First-principles data

formula	space group	theory	result
cubic DyCu₄In	F4̄3m, #216	hybrid DFT (HSE06)	S (undoped, τ ∝ 1/DOS, 300 K) -101 μV K⁻¹; S (undoped, τ ∝ 1/DOS, 600 K) -82 μV K⁻¹; S (undoped, τ ∝ 1/DOS, 900 K) -66 μV K⁻¹
orthorhombic PtSiS	Pca2₁, #29	DFT (r2SCAN)	volume 16.3 A^3/atom
trigonal Ag₃Mg₂SbO₆	P3₁12, #151	DFT (r2SCAN)	mean linear expansion coefficient α at 1300 K 11.0 ppm/°C
cubic Re₃As₇	Im3̄m, #229	DFT (r2SCAN)	pressure derivative of the highest mode frequency 2.5 cm-1/GPa; Gruneisen parameter of the highest phonon mode 1.60; γ_min for phonon modes with ω ≥ 50 cm-1 0.1; bulk modulus B 172 GPa